tetragonal Ba2Pt3CuSi4 (barium platinum copper silicide) [P-4m2] by r²SCAN -> plasma frequency ω_p 4.32 eV, v_F,rms 5.14 ×10⁵ m/s, bulk resistivity × electron mean free path 14.6 ×10⁻¹⁶ Ω m², plasma frequency along the direction where it is lowest 3.12 eV, highest plasma frequency ω_p in any direction 4.81 eV, ρ_0λ along the best axis 11.4 ×10⁻¹⁶ Ω m²
LaRhPdGa2 [I-4m2] by r²SCAN -> plasma frequency ω_p 4.56 eV, v_F,rms 5.04 ×10⁵ m/s, bulk resistivity × electron mean free path 13.6 ×10⁻¹⁶ Ω m², plasma frequency along the direction where it is lowest 3.70 eV, highest plasma frequency ω_p in any direction 5.92 eV, ρ_0λ along the best axis 8.85 ×10⁻¹⁶ Ω m²
monoclinic Sr2PtSi2 (strontium platinum silicide) [C2/m] by r²SCAN -> plasma frequency ω_p 3.42 eV, v_F,rms 4.83 ×10⁵ m/s, bulk resistivity × electron mean free path 21.9 ×10⁻¹⁶ Ω m², plasma frequency along the direction where it is lowest 1.81 eV, highest plasma frequency ω_p in any direction 4.32 eV, ρ_0λ along the best axis 13.6 ×10⁻¹⁶ Ω m²
monoclinic Ag3O (silver oxide) [P21/m] by r²SCAN -> plasma frequency ω_p 3.30 eV, v_F,rms 6.94 ×10⁵ m/s, bulk resistivity × electron mean free path 31.6 ×10⁻¹⁶ Ω m², plasma frequency along the direction where it is lowest 2.03 eV, highest plasma frequency ω_p in any direction 4.75 eV, ρ_0λ along the best axis 15.2 ×10⁻¹⁶ Ω m²
Zr3NiSi2 [Pnma] by r²SCAN -> plasma frequency ω_p 2.27 eV, v_F,rms 2.39 ×10⁵ m/s, bulk resistivity × electron mean free path 25.3 ×10⁻¹⁶ Ω m², plasma frequency along the direction where it is lowest 1.75 eV, highest plasma frequency ω_p in any direction 2.77 eV, ρ_0λ along the best axis 18.2 ×10⁻¹⁶ Ω m²
orthorhombic intermetallic V2FePd6 [Fmmm] by r²SCAN -> plasma frequency ω_p 3.38 eV, v_F,rms 3.44 ×10⁵ m/s, bulk resistivity × electron mean free path 17.2 ×10⁻¹⁶ Ω m², plasma frequency along the direction where it is lowest 2.42 eV, highest plasma frequency ω_p in any direction 4.14 eV, ρ_0λ along the best axis 12.5 ×10⁻¹⁶ Ω m²
orthorhombic intermetallic LaY3In4 [Pmma] by r²SCAN -> plasma frequency ω_p 2.89 eV, v_F,rms 4.33 ×10⁵ m/s, bulk resistivity × electron mean free path 30.5 ×10⁻¹⁶ Ω m², plasma frequency along the direction where it is lowest 2.74 eV, highest plasma frequency ω_p in any direction 3.11 eV, ρ_0λ along the best axis 26.7 ×10⁻¹⁶ Ω m²
cubic Ni3CdN (nickel cadmium nitride) [Pm-3m] by r²SCAN -> plasma frequency ω_p 3.58 eV, v_F,rms 3.35 ×10⁵ m/s, bulk resistivity × electron mean free path 13.6 ×10⁻¹⁶ Ω m²
orthorhombic intermetallic Pd5AgAu2 [Pbam] by r²SCAN -> plasma frequency ω_p 4.74 eV, v_F,rms 4.44 ×10⁵ m/s, bulk resistivity × electron mean free path 12.0 ×10⁻¹⁶ Ω m², plasma frequency along the direction where it is lowest 4.56 eV, highest plasma frequency ω_p in any direction 4.84 eV, ρ_0λ along the best axis 9.88 ×10⁻¹⁶ Ω m²
tetragonal CaAgZnGe2 (calcium silver zinc germanide) [I-4m2] by r²SCAN -> plasma frequency ω_p 4.76 eV, v_F,rms 9.52 ×10⁵ m/s, bulk resistivity × electron mean free path 21.1 ×10⁻¹⁶ Ω m², plasma frequency along the direction where it is lowest 4.33 eV, highest plasma frequency ω_p in any direction 4.97 eV, ρ_0λ along the best axis 20.0 ×10⁻¹⁶ Ω m²
orthorhombic intermetallic Y6Ag2Zn [Immm] by r²SCAN -> plasma frequency ω_p 1.81 eV, v_F,rms 1.88 ×10⁵ m/s, bulk resistivity × electron mean free path 30.4 ×10⁻¹⁶ Ω m², plasma frequency along the direction where it is lowest 1.56 eV, highest plasma frequency ω_p in any direction 2.02 eV, ρ_0λ along the best axis 24.6 ×10⁻¹⁶ Ω m²
PaSnN [P4/nmm] by r²SCAN -> plasma frequency ω_p 3.10 eV, v_F,rms 3.15 ×10⁵ m/s, bulk resistivity × electron mean free path 20.6 ×10⁻¹⁶ Ω m², plasma frequency along the direction where it is lowest 0.72 eV, highest plasma frequency ω_p in any direction 3.76 eV, ρ_0λ along the best axis 14.4 ×10⁻¹⁶ Ω m²
monoclinic intermetallic Ca5Ag2Bi5 [C2/m] by r2SCAN+rVV10 -> plasma frequency ω_p 2.27 eV, v_F,rms 4.53 ×10⁵ m/s, bulk resistivity × electron mean free path 47.4 ×10⁻¹⁶ Ω m², plasma frequency along the direction where it is lowest 1.72 eV, highest plasma frequency ω_p in any direction 3.07 eV, ρ_0λ along the best axis 28.0 ×10⁻¹⁶ Ω m²
hexagonal intermetallic Sr5Al5Sn [P-6m2] by r²SCAN -> plasma frequency ω_p 2.55 eV, v_F,rms 4.52 ×10⁵ m/s, bulk resistivity × electron mean free path 36.0 ×10⁻¹⁶ Ω m², plasma frequency along the direction where it is lowest 2.44 eV, highest plasma frequency ω_p in any direction 2.59 eV, ρ_0λ along the best axis 33.9 ×10⁻¹⁶ Ω m²
rhombohedral Bi6ZrO12 (bismuth zirconium oxide) [R-3] by r²SCAN -> plasma frequency ω_p 1.05 eV, v_F,rms 1.41 ×10⁵ m/s, bulk resistivity × electron mean free path 67.2 ×10⁻¹⁶ Ω m², plasma frequency along the direction where it is lowest 0.56 eV, highest plasma frequency ω_p in any direction 1.23 eV, ρ_0λ along the best axis 50.5 ×10⁻¹⁶ Ω m²
monoclinic Rh2SnSi (rhodium tin silicide) [P21/c] by r²SCAN -> plasma frequency ω_p 3.79 eV, v_F,rms 4.72 ×10⁵ m/s, bulk resistivity × electron mean free path 17.5 ×10⁻¹⁶ Ω m², plasma frequency along the direction where it is lowest 2.56 eV, highest plasma frequency ω_p in any direction 5.13 eV, ρ_0λ along the best axis 10.5 ×10⁻¹⁶ Ω m²
monoclinic intermetallic AgGa4Al3 [C2/m] by r²SCAN -> plasma frequency ω_p 9.04 eV, v_F,rms 12.8 ×10⁵ m/s, bulk resistivity × electron mean free path 8.08 ×10⁻¹⁶ Ω m², plasma frequency along the direction where it is lowest 8.30 eV, highest plasma frequency ω_p in any direction 9.69 eV, ρ_0λ along the best axis 7.06 ×10⁻¹⁶ Ω m²
tetragonal ScCo4Ge2 (scandium cobalt germanide) [P42/mnm] by r²SCAN -> plasma frequency ω_p 3.31 eV, v_F,rms 2.89 ×10⁵ m/s, bulk resistivity × electron mean free path 17.0 ×10⁻¹⁶ Ω m², plasma frequency along the direction where it is lowest 2.88 eV, highest plasma frequency ω_p in any direction 4.02 eV, ρ_0λ along the best axis 12.4 ×10⁻¹⁶ Ω m²
tetragonal CaIr2Zn2B (calcium iridium zinc boride) [P4/mmm] by r²SCAN -> plasma frequency ω_p 4.20 eV, v_F,rms 5.86 ×10⁵ m/s, bulk resistivity × electron mean free path 16.9 ×10⁻¹⁶ Ω m², plasma frequency along the direction where it is lowest 4.01 eV, highest plasma frequency ω_p in any direction 4.29 eV, ρ_0λ along the best axis 16.2 ×10⁻¹⁶ Ω m²
monoclinic intermetallic Pd5Au2 [C2/c] by r²SCAN -> plasma frequency ω_p 4.30 eV, v_F,rms 3.24 ×10⁵ m/s, bulk resistivity × electron mean free path 12.2 ×10⁻¹⁶ Ω m², plasma frequency along the direction where it is lowest 4.00 eV, highest plasma frequency ω_p in any direction 4.49 eV, ρ_0λ along the best axis 11.3 ×10⁻¹⁶ Ω m²
tetragonal Cu8As (copper arsenide) [I4/mmm] by r²SCAN -> plasma frequency ω_p 6.19 eV, v_F,rms 7.59 ×10⁵ m/s, bulk resistivity × electron mean free path 10.1 ×10⁻¹⁶ Ω m², plasma frequency along the direction where it is lowest 6.05 eV, highest plasma frequency ω_p in any direction 6.46 eV, ρ_0λ along the best axis 9.26 ×10⁻¹⁶ Ω m²
BaCuZnGa2 [I-4m2] by r²SCAN -> plasma frequency ω_p 4.71 eV, v_F,rms 5.47 ×10⁵ m/s, bulk resistivity × electron mean free path 14.3 ×10⁻¹⁶ Ω m², plasma frequency along the direction where it is lowest 4.67 eV, highest plasma frequency ω_p in any direction 4.78 eV, ρ_0λ along the best axis 13.3 ×10⁻¹⁶ Ω m²
ScMg5Ag4 [P4/mmm] by r²SCAN -> plasma frequency ω_p 6.08 eV, v_F,rms 7.70 ×10⁵ m/s, bulk resistivity × electron mean free path 11.1 ×10⁻¹⁶ Ω m², plasma frequency along the direction where it is lowest 5.88 eV, highest plasma frequency ω_p in any direction 6.18 eV, ρ_0λ along the best axis 10.4 ×10⁻¹⁶ Ω m²
tetragonal intermetallic TaPdPtCu [I-4m2] by r²SCAN -> plasma frequency ω_p 2.47 eV, v_F,rms 3.06 ×10⁵ m/s, bulk resistivity × electron mean free path 30.5 ×10⁻¹⁶ Ω m², plasma frequency along the direction where it is lowest 1.89 eV, highest plasma frequency ω_p in any direction 2.71 eV, ρ_0λ along the best axis 29.0 ×10⁻¹⁶ Ω m²